First-principles data

Y/Ta co-doped tetragonal ZrO₂ (P42/nmc) with 12.5% Y and 12.5% Ta on the cation sites, zero stress, one Zr₂₄Y₄Ta₄O₆₄ special quasirandom structure (SQS) by LDA (remark: not checked against measurements) → orientationally averaged ε∞ 5.48
alpha-quartz SiO₂, chromium incorporated on the silicon sublattice (Cr_Si), charge 0, spin 1, about C2 symmetry, nucleus: O with 2 Si at 1.61 Å, 3.53 Å from the atom with the most spin, mean of 2 alike by r2SCAN on HSE06 geometries → e²qQ/h for ¹⁷O -5.16 MHz, Voronoi spin population of the atom 0.001 electrons
wurtzite AlN with Zn on 8.33% of the cation sites and Sn on 8.33% of the cation sites, stress-free, one quasi-random Al40Zn4Sn4N48 cell, single domain by HSE06 (remark: the same calculation in r2SCAN+rVV10 missed its lab check) → piezoelectric coefficient d33 6.0 pm/V, piezoelectric coefficient d31 -2.5 pm/V, piezoelectric coefficient d15 -3.3 pm/V, d33,f with in-plane substrate clamping, along c 4.46 pm/V
SiMe3(NMe2) adsorbed on Si(100)-(2×1), with one Cl on each dimer atom, not dissociated, surface concentration 0.85E14 cm-2 by r2SCAN+rVV10 → net Bader charge of the adsorbate 0.04 e, adsorption-induced vacuum level shift -0.18 eV
surface step CH₂C(C)C* + O* → CHC(C)C* + OH* on the (101̄5) face of ruthenium by r2SCAN+rVV10//rev-vdW-DF2 (remark: the same calculation in rev-vdW-DF2 missed its lab check) → activation barrier with respect to the separately adsorbed reactants 2.17 eV
disordered RuO2 layer on Ru(0001), with 3.8 OH per nm² (a model of ruthenium's native oxide), reaction O-H* + WF6 → O-WF5* + HF, 1.57 nm² cell, gas at 10 Pa by transition-state theory on optB88-vdW//r2SCAN+rVV10 (remark: r2SCAN+rVV10 missed its lab check on sticking probabilities; a lower path may exist; includes a rearrangement of the surface; its electronic state is in doubt; one patch of a glass that a learned potential made; other bonds change too; with estimated vibrations) → log10 of the net rate per site in s⁻¹ at 150 °C, for this reaction in the absence of competing ones 1.1, log10 of the net rate per site in s⁻¹ at 250 °C, for this reaction in the absence of competing ones 0.8, log10 of the net rate per site in s⁻¹ at 350 °C, for this reaction in the absence of competing ones 0.7, log10 of the net rate per site in s⁻¹ at 450 °C, for this reaction in the absence of competing ones 0.6
gas-phase DEA reaction AsHBr + e⁻ → AsBr + H⁻ by ωB97M-V//ωB97X-D3(BJ) (remark: not checked against measurements) → thermochemical threshold at 0 K 1.99 eV
ferroelectric orthorhombic HfO₂, interstitial silicon (Siᵢ) by r2SCAN with HSE06 band edges (remark: a lower state may be missing; the host's gap may be too narrow) → transition level (2+/0) above Ev 4.48 eV, transition level (2+/0) below Ec 1.61 eV, transition level (0/2-) above Ev 4.83 eV, transition level (0/2-) below Ec 1.26 eV, transition level (2-/4-) above Ev 5.04 eV, transition level (2-/4-) below Ec 1.04 eV